Computed values

CaF₂(110) [Fm3̄m]/RbLaO₂(101̄4) [R3̄m] stack, lattice match 3 by r²SCAN+rVV10 → work of interfacial separation 0.960 J/m², shortest film–substrate distance 2.35 Å, interfacial dipole 0.933 eV
Pm-3m SrTiO3(110) on P-4m2 AlGaAs2(100) [zincblende (110)] by r²SCAN+rVV10 → work of interfacial separation 1.72 J/m², shortest film–substrate distance 1.81 Å, interfacial dipole -1.64 eV